Calculated properties

Formula & Symmetry & System & Functional & Defect formation energy [eV] \\
\hline
tetragonal Rb5Hg19 & I4/m & neutral vacant Rb site (16-fold site), 24-atom cell, Rb-rich & PET-OMat-S (machine-learned potential) & 1.1 \\
rhombohedral Nb4MoS10 & R3m & neutral vacant S site (site 5 of 10), 45-atom cell, from the pure elements & r2SCAN+D3(BJ) & 2.6 \\
tetragonal ordered GaAs0.625Sb0.375 & P-4 & neutral Sb-on-As antisite defect (site 1 of 4), 32-atom cell, from the pure elements & r²SCAN & 0.6 \\
trigonal Cd2Zn6S5Se3 & P3m1 & neutral Se-on-S antisite defect (site 2 of 5), 48-atom cell, from the pure elements & HSE06 & 0.1 \\